Calculated properties

* hydroxylated bixbyite In2O3(111), with 3.4 bridging OH per nm², reaction O-ZnMe* + H2O → O-Zn(OH)* + CH4 (co-reactant's ligand exchange; following O-H* + ZnMe2 → O-ZnMe* + CH4; the grafted Zn is bonded to one O and one OH of the surface), 1.78 nm² cell: r2SCAN+rVV10 R(H-C) in the transition-state geometry, new bond 1.34 Å, R(Zn-O) in the transition-state geometry, new bond 2.44 Å, TS bond length of the O–H bond that is cleaved 1.35 Å, TS bond length of the Zn–C bond that is cleaved 2.08 Å, lower bound on the magnitude of the imaginary frequency at the transition state 1103 cm^-1